SrCu9Au4 (I4/mcm); r2SCAN, harmonic; r2SCAN frequency of the lowest optical mode at Γ (negative values denote imaginary frequencies) 58 1/cm; maximum Γ-point phonon frequency ω_max (r²SCAN, no non-analytic term correction) 258 1/cm; lowest wavenumber of the cell-doubling phonons calculated with r2SCAN (negative if imaginary) 38 1/cm; most negative vibrational frequency with the r2SCAN meta-GGA (0 if all frequencies are real) 0 1/cm; highest r2SCAN phonon frequency 258 1/cm; ⟨ωph⟩ (r2SCAN) 134 1/cm